Within r²SCAN, NaLiBaSn [F-43m] is found to have a mean Bader basin volume (Na) of 10.2 Å³, a mean Bader basin volume (Li) of 4.7 Å³, a mean Bader basin volume (Ba) of 32.3 Å³ and a mean Bader basin volume (Sn) of 65.6 Å³.
La₈Ir₃Te₄S [R-3m] was studied in r²SCAN+rVV10, where its elastic constant (C11) equals 100 GPa, its elastic constant (C12) equals 48.2 GPa, its elastic constant (C13) equals 49.2 GPa, its elastic constant (C33) equals 107 GPa, its elastic constant (C44) equals 25.2 GPa and its elastic constant (C14) equals -2.8 GPa.
Ra₂VS₄ [P2₁/m] was studied in r²SCAN+rVV10, where its electron density of states mass equals 5.6 m_e, its effective density of conduction states at 300 K equals 3.4e+20 per cm³, its distance to the next conduction band of its spin equals 0.03 eV, its hole mass equals 20 m_e, its hole density of states mass equals 11 m_e and its effective density of valence states at 300 K equals 8.9e+20 per cm³.
Hf₅CuZn₄ [P4/mmm] was studied in r²SCAN, where its volume equals 17.5 Å³ per atom.
Within r²SCAN, Ag₃NbO₄ [Pmn2₁] is found to have an electrons per atom (filled shells, Ag 4d) of 9.8, a band centre from the valence band top (filled shells, Ag 4d) of -2.41 eV, an electrons per atom (filled shells, Nb 4d) of 2.7, a band centre from the valence band top (filled shells, Nb 4d) of -4.19 eV, an electrons per atom (filled shells, O 2p) of 4.9 and a band centre from the valence band top (filled shells, O 2p) of -3.36 eV.
Sr₃Au₂ [P4/mbm] was studied in r²SCAN, where its shear modulus equals 13.6 GPa, its Young's modulus equals 36.0 GPa, its Poisson ratio equals 0.33, its density equals 6.76 g/cm³, its hydrostatic bulk modulus equals 34.5 GPa and its universal anisotropy index equals 0.24.
Within r²SCAN, WNi₁₂Ga₃ [P4/mmm] is found to have an electrons per atom (filled shells, Ga 4p) of 2.5 and a band centre from the Fermi level (filled shells, Ga 4p) of -4.37 eV.
Within r²SCAN, SrPdAu [C2/m] is found to have a unscreened plasma energy of free electrons of 4.22 eV, a least unscreened plasma energy over polarisations of 3.00 eV, a sunlight absorbed by an opaque piece of 50 %, a daylight through a 10 nm film of 33 %, a width of hyperbolic range of 0.00 eV and a mean interband ε2 from 800 to 2500 nm of 14.
Within r²SCAN, MgPdIn₂ [Cmcm] is found to have an absorption of a small sphere in water (400 to 700 nm) of 12 μm²/μm³ and an absorption of a small sphere in water (700 to 1350 nm) of 4.7 μm²/μm³.
Within r²SCAN, SmTiGe [P4/nmm] (remark: 4f moments left out) is found to have a log moment slope with log volume of 0.42 and a hydrostatic bulk modulus of 84.2 GPa.
Within r²SCAN+rVV10, TlLaZnSe₃ [Cmcm] is found to have an energy above hull of 42 meV/atom, a cohesive energy of 4.06 eV/atom, a density of 6.23 g/cm³ and a formation energy with spin-orbit coupling of -1.304 eV/atom.
AgSb₄Te₇ [P-3m1] was studied in r²SCAN+rVV10, where its resistivity times mean free path along worst axis equals 83.4 ×10⁻¹⁶ Ω m².
Within HSE06, C₁₃H₇CdNO₅ [P-1] is found to have a calculated least direct gap of 4.00 eV and a calculated band gap with spin-orbit coupling of 3.97 eV.
TiTa₂Mo [Immm] was studied in r²SCAN, where its bulk modulus equals 186 GPa.
Within r²SCAN shifted to the HSE06 gap, Rb2Zn3SiP4 [C222] is found to have a refractive index at long wavelengths of 2.69, an electronic permittivity of 7.22, a refractive index at 589 nm of 2.95, a birefringence at long wavelengths of 0.286, a birefringence at 589 nm of 0.431 and an onset of direct absorption at 1 per μm of 2.27 eV.
Sc6P2Se3S [C2/m] was studied in r²SCAN, where its mean interband ε2 from 800 to 2500 nm equals 8.6.
Within r²SCAN, RbNaAuH₃ [P6₃/mmc] is found to have a hole mass (in the ab plane) of 0.81 m_e and a hole mass (along c) of 1.9 m_e.
Within r²SCAN+rVV10, SnGe₂Se₆ [C2/c] is found to have an energy above hull of 59 meV/atom, a cohesive energy of 3.38 eV/atom, a density of 4.85 g/cm³ and a formation energy with spin-orbit coupling of -0.288 eV/atom.
CuNbS2 [P63/mmc] was studied in HSE06, where its calculated band gap equals 0.50 eV.
Within r²SCAN, RhF₄ [Fdd2] is found to have an elastic constant (C44) of 23.9 GPa, an elastic constant (C55) of 17.9 GPa and an elastic constant (C66) of 45.5 GPa.
Within r²SCAN+rVV10, Rb₅AgO₂(CO₃) [Pmm2] is found to have an electron density of states mass of 2.0 m_e, an effective density of conduction states at 300 K of 7.1e+19 per cm³, a distance to the next conduction band of 1.11 eV, a hole mass of 2.2 m_e, a hole density of states mass of 4.7 m_e and an effective density of valence states at 300 K of 2.5e+20 per cm³.
Within r²SCAN+rVV10, Rb₃Nd₂TbTe₆ [C2/m] is found to have a mean Bader charge (Rb) of 0.78 e, a mean Bader charge (Nd) of 1.79 e, a mean Bader charge (Tb) of 1.80 e and a mean Bader charge (Te) of -1.28 e.
BaRhInSn [R3m] was studied in r²SCAN, where its electrons per atom (filled shells, Ba 5p) equals 6.0, its band centre from the Fermi level (filled shells, Ba 5p) equals -13.81 eV, its electrons per atom (filled shells, Rh 4d) equals 8.6, its band centre from the Fermi level (filled shells, Rh 4d) equals -1.98 eV, its electrons per atom (filled shells, In 5s) equals 1.3 and its band centre from the Fermi level (filled shells, In 5s) equals -5.43 eV.
CaAg₄Zn₂ [I4/mmm] was studied in r²SCAN, where its nearest neighbours (Zn–Zn) equals 2.64 Å, its nearest neighbours (Ag–Ag) equals 2.76 Å and its nearest neighbours (Ca–Ag) equals 2.99 Å.